BEEF-vdW predicts that monoclinic Co4Pd3Pt [Cm, #8] has a D(E) averaged from about 0.4 eV below to about 0.4 eV above E_F of 1.035 states/eV per atom, a spin polarisation in the vicinity of the Fermi level of -73.46 % and a maximum spin magnetic moment on a single atom of 1.910 μB.